Calculated properties

orthorhombic CrRh5 (#65) was studied in DFT-LDA, where its density of states within about 0.2 eV of the Fermi level equals 0.994 states/eV per atom, its spin polarisation near the Fermi level equals 18.13 % and its largest spin moment on one atom equals 0.811 μB. tetragonal CuVZn6 (#123) was studied in DFT-LDA, where its density of states within about 0.2 eV of the Fermi level equals 0.454 states/eV per atom. tetragonal InRu3Zr2 (#123) (lattice parameters set to Ta2Ru3In values) was studied in HISS+SOC, where its density of states within about 0.2 eV of the Fermi level equals 0.286 states/eV per atom. cubic AgPtW6 (#200) was studied in optB88-vdW, where its density of states within about 0.2 eV of the Fermi level equals 0.919 states/eV per atom.